Compound & Space group & System & Theory & Remark & Calculated band gap [eV] \\
\hline
CsRb2KH4 & P4/mmm & -4.5% biaxial strain in the (001) plane & DD-RSH-CAM & - & 4.8 \\
CuAlSnTe4 & I-4 & - & evGW@r2SCAN & - & 1.1 \\
CrMn2Ni & P4/mmm & - & optB88-vdW & doubtful & 0.0 \\
ordered Mo0.5W0.5Au5 & C2/m & - & HSE06 hybrid DFT & - & 0.0 \\
ordered Ga0.75Al0.25As0.5Sb0.5 & R3m & - & r2SCAN meta-GGA & - & 0.0 \\
Sb2Se2Te & R3m & -0.5% uniaxial strain along [0001] & HSE06+D3(BJ) & - & 0.4 \\
LaTeI & P4/nmm & - & GW (G0W0@HSE06) & - & 1.4 \\
Ti4MoWAl6 & C2/m & +1.6% uniaxial strain along [010], other dimensions held & r2SCAN meta-GGA & - & 0.0 \\
Ni5InP & P4/mmm & - & r2SCAN meta-GGA & - & 0.0 \\
Rb2CuAuO4 & Amm2 & - & r2SCAN+D3(BJ) & - & 1.0 \\
BeCd3S4 & I-42m & on the lattice of BeCd3Se4 & HSE06 hybrid DFT & - & 2.3 \\
La3Zn2Si & Cmmm & on the lattice of La3Zn2Ga & HSE06 hybrid DFT & - & 0.0 \\
Ag5Li & Pmmm & on the lattice of Ag5Cu & r2SCAN meta-GGA & - & 0.0 \\
Mg2Cd2HgSeTe4 & Cm & -1% biaxial strain in the (010) plane & DSH & - & 2.0 \\
L12 Pd3Sn & Pm-3m & +3.6% biaxial strain in the (001) plane, other dimensions held & r2SCAN meta-GGA & - & 0.0 \\
NaBaAgSnTeS3 & P1 & - & DFT-LDA & - & 1.0 \\